DFT results

Cs2RbSr2Cl7 in I4/mmm, no. 139 by r²SCAN+rVV10 shifted to the HSE06 gap → lowest photon energy with direct absorption coefficient α_dir ≥ 1 μm⁻¹ 6.34 eV, calculated absorption onset energy minus bandgap 0.15 eV, lowest photon energy with direct absorption coefficient α_dir ≥ 10 μm⁻¹ 7.38 eV, optical absorption coefficient for vertical transitions at a wavelength of 589 nm 0.00 per μm, theoretical maximum power conversion efficiency of a 0.5 μm thick solar cell from direct absorption 0.0 %
C36H30Ge2O2 in P-1 by r²SCAN+rVV10 shifted to the HSE06 gap → lowest photon energy with direct absorption coefficient α_dir ≥ 1 μm⁻¹ 5.40 eV, calculated absorption onset energy minus bandgap 0.47 eV, lowest photon energy with direct absorption coefficient α_dir ≥ 10 μm⁻¹ 5.79 eV, optical absorption coefficient for vertical transitions at a wavelength of 589 nm 0.00 per μm, theoretical maximum power conversion efficiency of a 0.5 μm thick solar cell from direct absorption 0.0 %
CaLaAgF6 in P3, no. 143 by r²SCAN shifted to the HSE06 gap → lowest photon energy with direct absorption coefficient α_dir ≥ 1 μm⁻¹ 6.74 eV, calculated absorption onset energy minus bandgap 1.24 eV, lowest photon energy with direct absorption coefficient α_dir ≥ 10 μm⁻¹ 7.06 eV, optical absorption coefficient for vertical transitions at a wavelength of 589 nm 0.00 per μm, theoretical maximum power conversion efficiency of a 0.5 μm thick solar cell from direct absorption 0.0 %
potassium sulfide (K2S) in P6_3/mmc, no. 194 by r²SCAN+rVV10 shifted to the HSE06 gap → lowest photon energy with direct absorption coefficient α_dir ≥ 1 μm⁻¹ 3.50 eV, calculated absorption onset energy minus bandgap 0.26 eV, lowest photon energy with direct absorption coefficient α_dir ≥ 10 μm⁻¹ 4.66 eV, optical absorption coefficient for vertical transitions at a wavelength of 589 nm 0.00 per μm, theoretical maximum power conversion efficiency of a 0.5 μm thick solar cell from direct absorption 1.5 %
GdErCl6 in C2, no. 5 by r²SCAN+rVV10 shifted to the HSE06 gap (remark: 4f levels left out) → lowest photon energy with direct absorption coefficient α_dir ≥ 1 μm⁻¹ 6.08 eV, calculated absorption onset energy minus bandgap 0.30 eV, lowest photon energy with direct absorption coefficient α_dir ≥ 10 μm⁻¹ 7.10 eV, optical absorption coefficient for vertical transitions at a wavelength of 589 nm 0.00 per μm, theoretical maximum power conversion efficiency of a 0.5 μm thick solar cell from direct absorption 0.0 %
C20H36N6NiS2 in P-1, no. 2 by r²SCAN+rVV10 shifted to the HSE06 gap → lowest photon energy with direct absorption coefficient α_dir ≥ 1 μm⁻¹ 3.73 eV, calculated absorption onset energy minus bandgap 0.00 eV, lowest photon energy with direct absorption coefficient α_dir ≥ 10 μm⁻¹ 4.53 eV, optical absorption coefficient for vertical transitions at a wavelength of 589 nm 0.00 per μm, theoretical maximum power conversion efficiency of a 0.5 μm thick solar cell from direct absorption 0.4 %
RbCN3O6 in P21/c by r²SCAN shifted to the HSE06 gap → lowest photon energy with direct absorption coefficient α_dir ≥ 1 μm⁻¹ 3.65 eV, calculated absorption onset energy minus bandgap 0.01 eV, lowest photon energy with direct absorption coefficient α_dir ≥ 10 μm⁻¹ 3.65 eV, optical absorption coefficient for vertical transitions at a wavelength of 589 nm 0.00 per μm, theoretical maximum power conversion efficiency of a 0.5 μm thick solar cell from direct absorption 0.7 %
SnB2O3F2 in P31m, no. 157 by r²SCAN shifted to the HSE06 gap → lowest photon energy with direct absorption coefficient α_dir ≥ 1 μm⁻¹ 5.96 eV, calculated absorption onset energy minus bandgap 0.20 eV, lowest photon energy with direct absorption coefficient α_dir ≥ 10 μm⁻¹ 6.01 eV, optical absorption coefficient for vertical transitions at a wavelength of 589 nm 0.00 per μm, theoretical maximum power conversion efficiency of a 0.5 μm thick solar cell from direct absorption 0.0 %
NdBr2F in R3m, no. 160 by r²SCAN+rVV10 shifted to the HSE06 gap (remark: 4f levels left out) → lowest photon energy with direct absorption coefficient α_dir ≥ 1 μm⁻¹ 5.12 eV, calculated absorption onset energy minus bandgap 0.36 eV, lowest photon energy with direct absorption coefficient α_dir ≥ 10 μm⁻¹ 6.11 eV, optical absorption coefficient for vertical transitions at a wavelength of 589 nm 0.00 per μm, theoretical maximum power conversion efficiency of a 0.5 μm thick solar cell from direct absorption 0.0 %
Fr3KF4 in Cmmm, no. 65 by r²SCAN shifted to the HSE06 gap + SOC → lowest photon energy with direct absorption coefficient α_dir ≥ 1 μm⁻¹ 6.31 eV, calculated absorption onset energy minus bandgap 0.39 eV, lowest photon energy with direct absorption coefficient α_dir ≥ 10 μm⁻¹ 7.62 eV, optical absorption coefficient for vertical transitions at a wavelength of 589 nm 0.00 per μm, theoretical maximum power conversion efficiency of a 0.5 μm thick solar cell from direct absorption 0.0 %
Fe(OH)Br in C2/m by r²SCAN+U+rVV10 shifted to the HSE06 gap → lowest photon energy with direct absorption coefficient α_dir ≥ 1 μm⁻¹ 3.99 eV, calculated absorption onset energy minus bandgap 0.12 eV, lowest photon energy with direct absorption coefficient α_dir ≥ 10 μm⁻¹ 4.82 eV, optical absorption coefficient for vertical transitions at a wavelength of 589 nm 0.00 per μm, theoretical maximum power conversion efficiency of a 0.5 μm thick solar cell from direct absorption 0.0 %
ZrNb(PO4)3 in R3c, no. 161 by r²SCAN shifted to the HSE06 gap → lowest photon energy with direct absorption coefficient α_dir ≥ 1 μm⁻¹ 4.69 eV, calculated absorption onset energy minus bandgap 0.04 eV, lowest photon energy with direct absorption coefficient α_dir ≥ 10 μm⁻¹ 4.96 eV, optical absorption coefficient for vertical transitions at a wavelength of 589 nm 0.00 per μm, theoretical maximum power conversion efficiency of a 0.5 μm thick solar cell from direct absorption 0.0 %